Ge (space group Fd-3m), perfect screw dislocation, Burgers vector 1/2⟨110⟩, line along ⟨110⟩, lowest core structure found, dipole array with cores 20 Å apart
functional: dielectric-dependent r2SCAN hybrid on r2SCAN geometries
remark: the same calculation in HSE06 missed its lab check; the cell has little or no gap, so it may not be converged
highest filled level above the bulk valence band (with a bulk gap of 0.59 eV): 0.12 eV
lowest empty level above the bulk valence band (with a bulk gap of 0.59 eV): 0.32 eV

AlP (space group F-43m, No. 216), full 60° dislocation, Burgers vector 1/2⟨110⟩, line along ⟨110⟩, glide plane (111), core structure: glide set, with a 5/7 ring and a single period, dipole array with cores 19 Å apart
functional: HSE06 on r2SCAN geometries
remark: this method missed its lab check
highest filled level above the bulk valence band (over both cores, with a bulk gap of 2.28 eV): 0.65 eV
lowest empty level above the bulk valence band (over both cores, with a bulk gap of 2.28 eV): 1.85 eV

C (space group Fd-3m), 30° Shockley partial, Burgers vector 1/6⟨112⟩, line along ⟨110⟩, glide plane (111), core structure: shuffle set, without the glide set's core column, dipole array with cores 12 Å apart
functional: HSE06 on r2SCAN geometries
remark: this method missed its lab check
highest filled level above the bulk valence band (with a bulk gap of 5.29 eV): 0.55 eV
lowest empty level above the bulk valence band (with a bulk gap of 5.29 eV): 3.11 eV

SiC (space group P63mc, No. 186), 90° Shockley partial dislocation on the basal plane, 4H polytype, Burgers vector 1/3⟨1-100⟩, line along ⟨11-20⟩, glide plane (0001), core structure: glide set, with the single-period reconstruction, dipole array with cores 19 Å apart
functional: HSE06 on r2SCAN geometries
remark: this method missed its lab check
highest filled level above the bulk valence band (over both cores, with a bulk gap of 3.14 eV): 0.50 eV
lowest empty level above the bulk valence band (over both cores, with a bulk gap of 3.14 eV): 2.61 eV

ZnSe (space group F-43m), Frank partial of vacancy type, Burgers vector 1/3⟨111⟩, line along ⟨110⟩, fault plane (111), lowest core structure found, dipole array with cores 17 Å apart
functional: HSE06 on r2SCAN geometries
remark: this method missed its lab check
highest filled level above the bulk valence band (over both cores, with a bulk gap of 2.42 eV): 0.90 eV
lowest empty level above the bulk valence band (over both cores, with a bulk gap of 2.42 eV): 2.20 eV

InN (space group P63mc, No. 186), perfect screw dislocation on the (0001) basal plane, Burgers vector 1/3⟨11-20⟩, line along ⟨11-20⟩, core structure: glide set, reconstructed with a double period, dipole array with cores 17 Å apart
functional: HSE06 on r2SCAN geometries
remark: this method missed its lab check
highest filled level above the bulk valence band (with a bulk gap of 0.68 eV): 0.62 eV
lowest empty level above the bulk valence band (with a bulk gap of 0.68 eV): 1.01 eV

ZnTe (space group F-43m), perfect screw dislocation, Burgers vector 1/2⟨110⟩, line along ⟨110⟩, lowest core structure found, dipole array with cores 21 Å apart
functional: dielectric-dependent r2SCAN hybrid on r2SCAN geometries
remark: the same calculation in HSE06 missed its lab check
highest filled level above the bulk valence band (with a bulk gap of 2.5 eV): 0.13 eV
lowest empty level above the bulk valence band (with a bulk gap of 2.5 eV): 2.37 eV

ZnO (space group P63mc), threading screw (c-type) dislocation, Burgers vector [0001], line along [0001], lowest core structure found, dipole array with cores 19 Å apart
functional: HSE06 on r2SCAN geometries
remark: this method missed its lab check; the double 6 ring is named only for its starting structure
highest filled level above the bulk valence band (with a bulk gap of 2.54 eV): 0.14 eV
lowest empty level above the bulk valence band (with a bulk gap of 2.54 eV): 2.42 eV

BP (space group F-43m, No. 216), vacancy-type Frank partial dislocation, Burgers vector 1/3⟨111⟩, line along ⟨110⟩, fault plane (111), core structure: 5/7 ring, with every atom fourfold, dipole array with cores 13 Å apart
functional: dielectric-dependent r2SCAN hybrid on r2SCAN geometries
remark: the same calculation in HSE06 missed its lab check; the cell has little or no gap, so it may not be converged; an electronic state is unsure
highest filled level above the bulk valence band (over both cores, with a bulk gap of 2.0 eV): 0.46 eV
lowest empty level above the bulk valence band (over both cores, with a bulk gap of 2.0 eV): 0.97 eV

ZnS (space group F-43m), Frank partial of vacancy type, Burgers vector 1/3⟨111⟩, line along ⟨110⟩, fault plane (111), lowest core structure found, dipole array with cores 19 Å apart
functional: DFT-r2SCAN
remark: the same calculation in HSE06 missed its lab check
highest filled level above the bulk valence band (over both cores, with a bulk gap of 2.71 eV): 0.71 eV
lowest empty level above the bulk valence band (over both cores, with a bulk gap of 2.71 eV): 2.47 eV

GaAs (space group F-43m, No. 216), full 60° dislocation, Burgers vector 1/2⟨110⟩, line along ⟨110⟩, glide plane (111), core structure: Ga core: glide set, with a 5/7 ring and a single period; As core: glide set, with a 5/7 ring and its core atoms paired along the line, dipole array with cores 20 Å apart
functional: DFT-r2SCAN
remark: the same calculation in HSE06 missed its lab check
highest filled level above the bulk valence band (over both cores, with a bulk gap of 0.96 eV): 0.30 eV
lowest empty level above the bulk valence band (over both cores, with a bulk gap of 0.96 eV): 0.69 eV

GaSb (space group F-43m, No. 216), undissociated screw dislocation, Burgers vector 1/2⟨110⟩, line along ⟨110⟩, core structure: shuffle set, in the middle of a six-membered ring, dipole array with cores 21 Å apart
functional: dielectric-dependent r2SCAN hybrid on r2SCAN geometries
remark: the same calculation in HSE06 missed its lab check
highest filled level above the bulk valence band (with a bulk gap of 0.7 eV): 0.13 eV
lowest empty level above the bulk valence band (with a bulk gap of 0.7 eV): 0.48 eV